According to B2GP-PLYP-D3(BJ)//ωB97X-D3(BJ), gaseous ZrHF⁻ (doublet, anion of: fluorohydridozirconium) (remark: spin-contaminated) has an E_el(quartet) − E_el(doublet) of 0.28 eV.
According to r²SCAN+rVV10, tetragonal (P42/nmc) ZrO2 doped with 6.25 at.% Si (cation basis) (clamped to the polar phase's (111) plane at +2% biaxial strain, in its own lowest orientation, one quasi-random Zr30Si2O64 cell) (remark: the tetragonal cell is distorted, and is tetragonal only on average) has an effective number of nearest neighbors of Si of 4.0, a mean Si bond length of 1.668 Å, an effective number of nearest neighbors of Zr of 6.4, a mean Zr bond length of 2.139 Å, an effective number of nearest neighbors of O of 3.0 and a mean O bond length of 2.078 Å.
According to r²SCAN+rVV10, a single Mo adatom on Ag_1ML/Mo(110) (pseudomorphic) (remark: this method missed its lab check on metal adatoms; the clean slab's structure differs between functionals; the added element's arrangement is assumed) has an E_ads (vs. isolated atom, negative = bound) of -2.173 eV.
At the HSE06 on r²SCAN geometries level, a Ga atom (bonded to 4 O; 3.80 Å from the defect) at an O vacancy holding one H (charge +1; as H on metal; the missing O was bonded to 1 In, 1 Ga and 1 Zn; nearest metals In at 2.1 Å, Zn at 2.4 Å, Ga at 3.3 Å, In at 3.5 Å and Zn at 3.7 Å) in reduced-density amorphous InGaZnO4 (ρ = 5.24 g cm⁻³) (remark: such values missed their lab check; a learned potential made the glass; includes a lasting rearrangement of the glass; the sign means little, as η is near 1) shows a nuclear quadrupole coupling constant C_Q of ⁷¹Ga of -13.6 MHz.
According to DFT (LDA), wurtzite GaN with Gd on 8.33% of the cation sites ((0001) film at +2% biaxial strain, one quasi-random Ga44Gd4N48 cell, uniform polarization reversal through the layered hexagonal structure) (remark: the same calculation in r2SCAN+rVV10 missed its lab check; real films switch at far lower fields) has an intrinsic E_c from the steepest slope of the path (forward) of 34.8 MV/cm and an intrinsic coercive field from the maximum slope of the switching path, backward of 34.7 MV/cm.
At the DFT-r2SCAN level, C on O's site next to C on O's site in HfZrO4 (Pc) (polar orthorhombic phase, Hf and Zr in alternate (001) planes, charge 0, at a 4-fold site of O, C1 symmetry, atom: the other of the defect's two C, with 1 C, 2 Zr and 2 Hf as neighbours) shows a highest local vibrational mode (LVM) frequency with only this atom allowed to move of 1047 cm⁻¹, a single-atom vibrational frequency along the axis of intermediate stiffness with all other atoms frozen of 721 cm⁻¹ and an Einstein wavenumber along the softest principal axis (all other atoms fixed) of 415 cm⁻¹.
At the r²SCAN+rVV10 level, fluorinated α-Al2O3(0001) (15.3 bridging F/nm²) with adsorbed SiH2 (coverage 0.73 per nm², intact) (remark: not checked against measurements; at best metastable, as a reacted form is lower in r2SCAN+rVV10) shows an E_ads (negative for stable adsorption) of -0.32 eV.
According to LAK on r²SCAN geometries, an O atom (neighbours Zn at 1.93 Å (which has 5 O), Zn at 2.00 Å (4 O), Zn at 2.03 Å (4 O), In at 2.18 Å (4 O); 3.02 Å from the defect) at an O vacancy (charge +1; the missing O was bonded to 1 In and 2 Zn; nearest metals Zn at 1.9 Å, In at 2.0 Å, Zn at 2.9 Å, Zn at 3.3 Å and Zn at 3.4 Å) in non-crystalline In-Zn oxide of metal composition In:Zn = 1:2 (remark: not checked against measurements; a learned potential made the glass; it may ionize in a larger cell; this form is never the stable one in HSE06) has a ¹⁷O isotropic hyperfine coupling constant of -60.8 MHz, a principal ¹⁷O HFCC (smallest in magnitude) of -48.6 MHz, a principal ¹⁷O hyperfine coupling constant of intermediate magnitude of -48.9 MHz and a principal value of A(¹⁷O) with the largest magnitude of -85.0 MHz.
At the r²SCAN+rVV10 level, one adsorbed W atom on a (111)-oriented Cu substrate compressed by 1.5% along both in-plane directions (remark: this method missed its lab check on metal adatoms) shows an E_ads (vs. isolated atom, negative = bound) of -3.119 eV.
At the r²SCAN+rVV10 level, benzene adsorbed on Ru(0001), with a full layer of H in fcc hollows (coverage 0.99 per nm², intact) shows a closest-contact distance between adsorbate C and surface Ru atoms not bonded to each other of 3.74 Å.
According to DFT-PBEsol, antipolar orthorhombic (Pbca) HfO2 with Ba on 3.12% of the cation sites and compensating vacancies on 1.56% of the O sites (clamped to the polar phase's (001) plane at -2% biaxial strain, in its own lowest orientation, one quasi-random Hf31BaO63 cell) (remark: not checked against measurements) has a pseudocubic short-axis length of 4.920 Å, a pseudocubic lattice parameter b_pc, with a_pc ≤ b_pc ≤ c_pc of 5.144 Å and a length of the longest pseudocubic cell edge of 5.252 Å.
According to r²SCAN+rVV10, wurtzite GaN with 16.7% Zn and 16.7% Ti on the cation sublattice ((0001) film at +2% biaxial strain, one quasi-random Ga32Zn8Ti8N48 cell, single domain) (remark: not checked against measurements) has an elastic stiffness C11 of 289 GPa, an elastic stiffness C12 of 115 GPa, an elastic stiffness C13 of 105 GPa, an elastic stiffness C33 of 277 GPa and an elastic stiffness C44 of 84 GPa.
At the HSE06-D3(BJ)//r²SCAN+rVV10 with a ωB97M-V cluster correction level, the etch step (*O)SiCl3 + HCl(g) + H2O(g) → *OH + H2O(g) + SiCl4(g) (HCl breaking the last Si-O back bond, with H2O as the proton's relay; once the site has reacted with 1 HCl) on α-quartz SiO2(0001) with 9.7 geminal silanols per nm² (1.44 nm² cell) (remark: not checked against measurements; a lower adsorbed state, with the proton already passed, may exist) shows a total binding energy of the two coadsorbed reactants relative to the free molecules and surface (negative if bound) of -0.83 eV.
According to CCSD(T)//PBE0-D3(BJ), the gas-phase reaction TiI4 + H2O → TiI3(OH) + HI (remark: not checked against measurements; the barrier from the reactants' complex may be much higher) has an apparent enthalpy barrier of the single step at 298 K, relative to infinitely separated reactants of 50.9 kJ mol⁻¹.
According to r²SCAN+rVV10, La/Ga co-doped CaTiO3 perovskite (1 La replacing Ca and 1 Ga replacing Ti per 8 f.u.) (one quasi-random cell, stress-free, space group P1, pseudocubic axes a ≤ b ≤ c) (remark: not checked against measurements) has an a of 3.816 Å, a unit cell parameter b of 3.825 Å, a length of lattice vector c of 3.827 Å, a volume per f.u. of 55.87 Å³, a mean octahedron–anion–octahedron bond angle of 155.1 ° and a maximum lattice angle deviation from 90° of 0.8 °.
According to LDA on r²SCAN+rVV10 geometries, the Rh(111)/wz-AlN(0001)/Rh(111) heterostructure under short-circuit conditions (8 cation planes thick, fcc Rh strained to fit the film, abrupt single-domain model) (remark: the same calculation in r2SCAN+rVV10 missed its lab check; includes any change in the interface's bonding) has an n-type Schottky barrier for P away from the electrode relative to P toward it of 0.07 eV.